First-principles data

intermetallic CaLaCoGa (F4̄3m, cubic) was studied in DFT (LDA) (remark: not the ground state; doubtful), where its formation energy equals -0.11 eV/atom.